DFT results

formula & case & method & remark & quadrupole coupling C_Q of ¹⁷O [MHz] \\
\hline
low-density amorphous structure of InGaZnO₄ at 5.24 grams per cubic centimetre & O atom (bonded to 1 In, 1 Ga and 1 Zn at 1.83 to 2.08 Å), quenched structure 1, no defects & LAK on r2SCAN geometries & such values missed their lab check; a learned potential made the glass & 4.54 \\